Calculated properties

When W2TcAlSi5 in P4/nmm, #129 is calculated with r2SCAN meta-GGA, the formation enthalpy is -0.43 eV atom⁻¹. When LiHoIn2 in Cmcm is calculated with r2SCAN meta-GGA, the formation enthalpy is -0.52 eV atom⁻¹. When Sc2InN in P63/mmc, #194 is calculated with DFT (PBEsol), the formation enthalpy is -1.29 eV atom⁻¹. We ran r2SCAN meta-GGA on ScHfOs2 in Fm-3m, #225 and found that its formation enthalpy is -0.61 eV atom⁻¹. We ran r2SCAN meta-GGA on BaS3 in P-421m, #113 and found that its formation enthalpy is -1.28 eV atom⁻¹. We ran r2SCAN+rVV10 on Sr2YH7 in Imm2, #44 and found that its formation enthalpy is -0.67 eV atom⁻¹. We ran r2SCAN meta-GGA on ZrCu2Be3 in P6/mmm, #191 and found that its formation enthalpy is -0.25 eV atom⁻¹. When RbHgAs in Cmcm, #63 is calculated with r2SCAN meta-GGA, the formation enthalpy is -0.42 eV atom⁻¹.